orthorhombic BaSrHfTiO6 (Pmmm), -3% uniaxial strain along [001], other dimensions held | AM05+U | ΔE vs. the undeformed cell: 13.08 meV per atom | σ_uniaxial (tensile > 0): -10.40 GPa
cubic nickel(II) chromite (Fd-3m), +3% biaxial strain in the (001) plane | rigid-ion Morse (force field) | ΔE vs. the undeformed cell: 12.79 meV per atom | mean in-plane stress σ_∥ (positive = tensile): 6.321 GPa
rhombohedral Zr2CN (R-3m), +1% biaxial strain in the (0001) plane, other dimensions held | PET-MAD-S 1.6 (machine-learned potential) | ΔE vs. the undeformed cell: 4.030 meV per atom | mean in-plane stress σ_∥ (positive = tensile): 5.026 GPa
MgZn2S2Se (P3m1), -1.5% biaxial strain in the (0001) plane | PET-OMAD-S+D3(BJ) (machine-learned potential) | ΔE vs. the undeformed cell: 3.832 meV per atom | mean in-plane stress σ_∥ (positive = tensile): -2.002 GPa
InGaAl4N6 (Cm), +0.8% biaxial strain in the (100) plane | DFT (PBEsol) | ΔE vs. the undeformed cell: 1.461 meV per atom | mean in-plane stress σ_∥ (positive = tensile): 2.664 GPa
orthorhombic NbTi3O8 (Pmm2), -1.2% biaxial strain in the (010) plane | MACE-MPA-0 (machine-learned potential) | ΔE vs. the undeformed cell: 2.471 meV per atom | mean in-plane stress σ_∥ (positive = tensile): -1.849 GPa
tetragonal Mn6AuGaC2 (P4/mmm), +0.5% biaxial strain in the (100) plane | optB88-vdW (remark: doubtful: it includes the strain energy of another functional's geometry) | ΔE vs. the undeformed cell: 0.398 meV per atom
Cu2InAlSe4 (P-3m1), +2.25% uniaxial strain along [11-20] | PET-MAD-S 1.6 (machine-learned potential) | ΔE vs. the undeformed cell: 2.129 meV per atom | σ_uniaxial (tensile > 0): 1.232 GPa